Computed values

Ta₂Nb₃C₂N₃ [No. 156], substitutional P impurity at the C site (P(C)) (next to 6 Ta), 1 in every 8 substituted by mBEEF => D(E) averaged from about 0.4 eV below to about 0.4 eV above EF 0.424 states/eV per atom